r²SCAN gives tetragonal Au₂Hf₃ [I4/mmm, no. 139] a wavenumber of the lowest-lying optical phonon at the Brillouin zone centre (negative if imaginary) of 79.65 cm⁻¹.

r²SCAN gives monoclinic GaInSTe₂ [Cc, no. 9] (biaxially strained by -0.5% in the (001) plane) a wavenumber of the lowest-lying optical phonon at the Brillouin zone centre (negative if imaginary) of 40.14 cm⁻¹, a mean electronic dielectric constant ε∞ of 7.314 and a mean long-wavelength refractive index of 2.704.

MACE-MPA-0 (machine-learned potential) predicts that hexagonal LuCsO₂ [P6₃/mmc, no. 194] has a wavenumber of the lowest-lying optical phonon at the Brillouin zone centre (negative if imaginary) of 38.22 cm⁻¹.

r²SCAN predicts that MgLu2Zn [P4/mmm] has a wavenumber of the lowest-lying optical phonon at the Brillouin zone centre (negative if imaginary) of 79.99 cm⁻¹, a phonon-limited basal-plane resistivity at room temperature of 31.08 uOhm cm, a ρc (phonon-limited, 300 K) of 26.53 uOhm cm, an electron-phonon coupling strength λ of 0.365 and an electronic mean free path ℓ at room temperature of 5.069 nm.

LDA gives cubic AlAgGe [F-43m, no. 216] a wavenumber of the lowest-lying optical phonon at the Brillouin zone centre (negative if imaginary) of 118.9 cm⁻¹.

HSE06 predicts that Ni2Ge [P63/mmc] (+1% biaxial strain in the (0001) plane) has a wavenumber of the lowest-lying optical phonon at the Brillouin zone centre (negative if imaginary) of 97.25 cm⁻¹.

PBEsol predicts that tetragonal Al₃AsSb₂ [I-4m2, no. 119] has a wavenumber of the lowest-lying optical phonon at the Brillouin zone centre (negative if imaginary) of 58.70 cm⁻¹.

r²SCAN predicts that cubic NbAlO₄ [F-43m, no. 216] has a wavenumber of the lowest-lying optical phonon at the Brillouin zone centre (negative if imaginary) of 43.21 cm⁻¹, a mean electronic dielectric constant ε∞ of 2.224, a mean long-wavelength refractive index of 1.491 and a Δn (ne − no) of 0.000.